Compound, Space group, System, Method, Strain-induced change in total energy [meV per atom], Mean in-plane stress σ∥ (positive = tensile) [GPa]
SnSiO4, Cmmm, +2% biaxial strain in the (001) plane, DFT-PBEsol, 9.219, 7.517